DFT results

- TiCo5 [Cmmm]: r2SCAN meta-GGA product of resistivity and electron mean free path along the least favourable axis 16.4 ×10⁻¹⁶ Ω m², current spin polarisation P 10 %
- tetragonal Mg-Ti compound MgTi [P4/nmm]: r2SCAN meta-GGA product of resistivity and electron mean free path along the least favourable axis 46.5 ×10⁻¹⁶ Ω m²